Calculated properties

When a F<sub>i</sub> center in orthorhombic BaHfF<sub>6</sub> (Cmme, orthorhombic) is calculated with r2SCAN with HSE06 band edges, the number of unpaired electrons (q = +1) is 0.00, the number of unpaired electrons (q = 0) is 1 and the number of unpaired electrons (q = -1) is 0.00.

We ran r2SCAN+U+rVV10 on trigonal NiSnBr<sub>6</sub> (P-31c, trigonal) and found that its Ni spin moment magnitude (with SOC) is 1.63 μ_B.